Computed values

| Crystal | Case | Method | Remark | Quadrupole coupling C_Q of ⁶⁷Zn [MHz] |
|---|---|---|---|---|
| amorphous InGaZnO<sub>4</sub> | Zn atom (bonded to 4 O; 3.65 Å from the defect) at an O vacancy (charge 0; the missing O was bonded to 1 Ga and 2 Zn; nearest metals Zn at 1.6 Å, Ga at 1.7 Å, Zn at 1.8 Å, Zn at 2.7 Å and Zn at 3.3 Å) | LAK on r²SCAN geometries | such values missed their lab check; a learned potential made the glass | -21.2 |